Simulation summary

LAK on r2SCAN geometries predicts that R3m InGaZnO4 with 25% of the Ga atoms replaced by Ti (3.1×10²¹ cm⁻³) (Ga and Zn on separate crystal planes, periodically arranged neutral dopants, cell fixed to the undoped r2SCAN one, spin-orbit interaction omitted) (remark: the same calculation in HSE06 missed its lab check; dopant states pin the Fermi level, so the carrier count is an estimate) has a calculated Eg(doped) − Eg(undoped), taken between host-like band edges of 0.320 eV. LAK on r2SCAN geometries predicts that InGaZnO4 (space group R3m) with 6.25% Ge substitution on the Zn sublattice (7.7×10²⁰ cm⁻³) (Ga and Zn on separate crystal planes, periodically arranged neutral dopants, cell fixed to the undoped r2SCAN one, spin-orbit interaction omitted) (remark: the same calculation in HSE06 missed its lab check) has a calculated Eg(doped) − Eg(undoped), taken between host-like band edges of -0.027 eV. TASK on r2SCAN geometries predicts that InGaZnO4 (space group R3m) with 6.25% Ca substitution on the Zn sublattice (7.7×10²⁰ cm⁻³) (Ga and Zn on separate crystal planes, periodically arranged neutral dopants, cell fixed to the undoped r2SCAN one, spin-orbit interaction omitted) (remark: the same calculation in HSE06 missed its lab check) has a calculated Eg(doped) − Eg(undoped), taken between host-like band edges of 0.084 eV. r2SCAN meta-GGA predicts that InGaZnO4 (R3m) with Tl on 25% of the Ga sites (3.1×10²¹ cm⁻³) (crystal with Ga and Zn in separate layers, periodic array of neutral dopants, at the undoped r2SCAN lattice, no spin-orbit coupling) (remark: the same calculation in HSE06 missed its lab check) has a calculated Eg(doped) − Eg(undoped), taken between host-like band edges of -0.356 eV. LAK on r2SCAN geometries gives bulk Ge (Fd-3m) containing Si_Ge defects at a site fraction of 0.463% (2.0×10²⁰ cm⁻³) (neutral dopants in a periodic supercell, undoped r2SCAN lattice parameters, without SOC, CBM taken at L) (remark: the same calculation in HSE06 missed its lab check) a calculated Eg(doped) − Eg(undoped), taken between host-like band edges of 0.004 eV. LAK on r2SCAN geometries gives bulk Ge (Fd-3m) containing B_Ge defects at a site fraction of 1.85% (8.1×10²⁰ cm⁻³) (neutral dopants in a periodic supercell, undoped r2SCAN lattice parameters, without SOC, CBM taken at L) (remark: the same calculation in HSE06 missed its lab check) a calculated Eg(doped) − Eg(undoped), taken between host-like band edges of -0.039 eV. LAK on r2SCAN geometries gives heavily gallium-doped InAs (F-43m, 1.1×10²¹ dopant atoms/cm³ on 6.25% of the indium sites) (without spin-orbit coupling, r2SCAN+rVV10 cell size and shape kept as before doping, periodically spaced neutral dopants) (remark: the same calculation in HSE06 missed its lab check) a calculated Eg(doped) − Eg(undoped), taken between host-like band edges of -0.057 eV. r2SCAN meta-GGA predicts that Si3Ge (P-4m2) containing 1.5×10²¹ Te atoms/cm³ in place of 4.17% of the Si atoms (ordered alloy, periodic array of neutral dopants, site beside 2 Si and 2 Ge, at the undoped r2SCAN lattice, site symmetry mm2, no spin-orbit coupling) (remark: the same calculation in HSE06 missed its lab check; another form is close in energy, and other methods may prefer it) has a calculated Eg(doped) − Eg(undoped), taken between host-like band edges of 0.070 eV. r2SCAN meta-GGA gives F-43m InAs containing 2.8×10²⁰ cm⁻³ of Ge_In defects (1.56% of In sites) (without spin-orbit coupling, r2SCAN+rVV10 cell size and shape kept as before doping, periodically spaced neutral dopants) (remark: the same calculation in HSE06 missed its lab check) a calculated Eg(doped) − Eg(undoped), taken between host-like band edges of -0.076 eV. r2SCAN meta-GGA predicts that R3m InGaZnO4 with 11.1% of the In atoms replaced by Tl (1.4×10²¹ cm⁻³) (Ga and Zn on separate crystal planes, periodically arranged neutral dopants, cell fixed to the undoped r2SCAN one, spin-orbit interaction omitted) (remark: the same calculation in HSE06 missed its lab check) has a calculated Eg(doped) − Eg(undoped), taken between host-like band edges of -0.128 eV. HSE06 on r2SCAN geometries gives R3m InGaZnO4 with 25% of the Zn atoms replaced by Be (3.1×10²¹ cm⁻³) (Ga and Zn on separate crystal planes, periodically arranged neutral dopants, cell fixed to the undoped r2SCAN one, spin-orbit interaction omitted) (remark: this method missed its lab check) a calculated Eg(doped) − Eg(undoped), taken between host-like band edges of 0.130 eV. r2SCAN meta-GGA predicts that heavily tellurium-doped germanium (Fd-3m, 3.12% of sites substituted, 1.4×10²¹ cm⁻³) (neutral dopants in a periodic supercell, undoped r2SCAN lattice parameters, without SOC, CBM taken at L) (remark: the same calculation in HSE06 missed its lab check; the band edge that is followed isn't the host's outermost in this method) has a calculated Eg(doped) − Eg(undoped), taken between host-like band edges of 0.011 eV. r2SCAN meta-GGA gives InGaZnO4 (space group R3m) with 6.25% Hf substitution on the Ga sublattice (7.7×10²⁰ cm⁻³) (Ga and Zn on separate crystal planes, periodically arranged neutral dopants, cell fixed to the undoped r2SCAN one, spin-orbit interaction omitted) (remark: the same calculation in HSE06 missed its lab check) a calculated Eg(doped) − Eg(undoped), taken between host-like band edges of 0.047 eV. r2SCAN meta-GGA predicts that Si3Ge (P-4m2) with Bi on 4.17% of the Si sites (1.5×10²¹ cm⁻³) (ordered alloy, periodic array of neutral dopants, site beside 2 Si and 2 Ge, at the undoped r2SCAN lattice, site symmetry mm2, no spin-orbit coupling) (remark: the same calculation in HSE06 missed its lab check; another form is close in energy, and other methods may prefer it) has a calculated Eg(doped) − Eg(undoped), taken between host-like band edges of -0.007 eV. LAK on r2SCAN geometries predicts that ZnO in the P63mc structure containing 5.9×10²⁰ magnesium impurities per cubic centimeter on 1.39% of the zinc lattice positions (neutral dopants in a periodic supercell, undoped r2SCAN lattice parameters, without SOC) (remark: the same calculation in HSE06 missed its lab check) has a calculated Eg(doped) − Eg(undoped), taken between host-like band edges of 0.032 eV. r2SCAN meta-GGA gives Si (Fd-3m) with Sb on 0.781% of the Si sites (3.9×10²⁰ cm⁻³) (periodic array of neutral dopants, at the undoped r2SCAN lattice, no spin-orbit coupling) (remark: the same calculation in HSE06 missed its lab check) a calculated Eg(doped) − Eg(undoped), taken between host-like band edges of -0.013 eV.